DFT results

compound  system  functional  remark  initial-state part of the Al 2p3/2 shift (relative to Al bonded to H and 2 C in gaseous AlHMe2, after adding the adsorbate-free surface's work function) [eV]
clean (111) surface of iridium  Al atom (bonded to H and 2 C) of intact adsorbed AlHMe2, 0.98 nm⁻² coverage  r2SCAN ΔSCF on r2SCAN+rVV10 geometries  not checked against measurements; at best metastable, as a reacted form is lower  1.41